compound, space group, method, result
LiMnVO₄, No. 63, r²SCAN+U, elastic tensor component C44 48.5 GPa; elastic tensor component C55 37.8 GPa; elastic tensor component C66 40.5 GPa
Y4Ni2AlGe4, C2/m, DFT-r2SCAN, elastic tensor component C11 177 GPa; elastic tensor component C12 75.4 GPa; elastic tensor component C13 36.1 GPa; elastic tensor component C22 183 GPa; elastic tensor component C23 58.8 GPa; elastic tensor component C33 185 GPa
Y₃Mg₂Ni₂, No. 65, DFT-r2SCAN, elastic tensor component C11 85.1 GPa; elastic tensor component C12 45.0 GPa; elastic tensor component C13 49.3 GPa; elastic tensor component C22 75.8 GPa; elastic tensor component C23 38.6 GPa; elastic tensor component C33 86.6 GPa
C4H6CoO6, P21/c, r²SCAN+U+rVV10, elastic tensor component C44 32.2 GPa; elastic tensor component C55 24.3 GPa; elastic tensor component C66 11.0 GPa; elastic tensor component C15 16.4 GPa; elastic tensor component C25 -4.4 GPa; elastic tensor component C35 9.4 GPa
LaAg3Ti4O12, Im-3, DFT-r2SCAN, elastic tensor component C11 308 GPa; elastic tensor component C12 159 GPa; elastic tensor component C44 103 GPa
Nd₄Rh₄Ge₃, No. 15, DFT-r2SCAN, elastic tensor component C46 9.0 GPa
Rh4Ga3Ge, P4/mmm, DFT-r2SCAN, elastic tensor component C11 261 GPa; elastic tensor component C12 169 GPa; elastic tensor component C13 181 GPa; elastic tensor component C33 249 GPa; elastic tensor component C44 51.3 GPa; elastic tensor component C66 121 GPa
Sc₆O₅, No. 12, DFT-r2SCAN, elastic tensor component C46 -9.5 GPa
YRuCu, Imma, DFT-r2SCAN, elastic tensor component C11 170 GPa; elastic tensor component C12 111 GPa; elastic tensor component C13 114 GPa; elastic tensor component C22 252 GPa; elastic tensor component C23 99.3 GPa; elastic tensor component C33 177 GPa
chalcopyrite AgInSe₂, -, r²SCAN+rVV10, elastic tensor component C11 64.5 GPa; elastic tensor component C12 48.6 GPa; elastic tensor component C13 49.0 GPa; elastic tensor component C33 61.6 GPa; elastic tensor component C44 16.3 GPa; elastic tensor component C66 19.5 GPa
ordered spinel Li₂NiMn₃O₈, -, r²SCAN+U, elastic tensor component C11 210 GPa; elastic tensor component C12 102 GPa; elastic tensor component C44 92.7 GPa
Na₅Fe₃F₁₄, No. 14, r²SCAN+U, elastic tensor component C11 87.0 GPa; elastic tensor component C12 10.4 GPa; elastic tensor component C13 29.3 GPa; elastic tensor component C22 90.2 GPa; elastic tensor component C23 32.4 GPa; elastic tensor component C33 66.9 GPa